Calculated properties

ordered YTe0.5Se0.5 (space group P4mm), Cl dopant on a Te site (Cl_Te), 1 of 8 replaced; hybrid DFT (HSE06); DOS within ~0.4 eV of EF: 0.384 states/eV per atom
VZnHgGa (space group Pmmm); DFT (r2SCAN); DOS within ~0.4 eV of EF: 0.454 states/eV per atom; modulus of rigidity (Hill average): 59.11 GPa; Young's modulus (Voigt–Reuss–Hill average): 153.1 GPa; alloy formation enthalpy from the P4/mmm parent compounds VZn2Ga and VHg2Ga: 20.30 meV atom⁻¹; VRH Poisson's ratio: 0.295; longitudinal acoustic velocity (polycrystalline average): 4.452 km/s